Simulation summary

1. amorphous InGaZnO4 (cooled at 270 K/ps), Ga atom (bonded to 5 O; to 4 O without the defect; 3.29 Å from the defect) at an O vacancy (charge +2; the missing O was bonded to 2 In, 1 Ga and 1 Zn; nearest metals In at 2.3 Å, Zn at 2.5 Å, In at 3.0 Å, Ga at 3.3 Å and Ga at 3.4 Å): DFT-r2SCAN (remark: not checked against measurements; a learned potential made the glass; includes a lasting rearrangement of the glass; without the cell's charged background, about 0.2 eV higher per unit of positive charge; with the core hole its sign may differ) initial-state Ga 1s binding-energy shift (relative to its element's mean in the defect-free film) 0.19 eV, initial-state Ga 1s binding-energy shift (relative to the same atom without the defect) -0.04 eV
2. am-Ga2O3, Ga atom (bonded to 6 O; 3.57 Å from the defect) at interstitial H (charge -1; as H on metal; nearest metals Ga at 1.6 Å, Ga at 2.0 Å, Ga at 2.7 Å, Ga at 2.8 Å and Ga at 3.2 Å): DFT-r2SCAN (remark: not checked against measurements; a learned potential made the glass; usually not the lowest form at this charge; without the cell's charged background, about 0.2 eV higher per unit of positive charge; with the core hole its sign may differ) initial-state Ga 1s binding-energy shift (relative to its element's mean in the defect-free film) -0.08 eV, initial-state Ga 1s binding-energy shift (relative to the same atom without the defect) -0.11 eV